First-principles data

Cu₄Ca₂SiGe (P3̄m1, no. 164), (101̄0) surface, film thickness 10.6 Å by DFT-PBEsol (remark: doubtful) => density of states within about 0.2 eV of the Fermi level 0.450 states/eV per atom
BaB₆ (Pm3̄m, no. 221), Bᵢ (q = 0), 28-atom supercell, B-rich conditions by PET-OMat-S (machine-learned potential) => formation energy 3.62 eV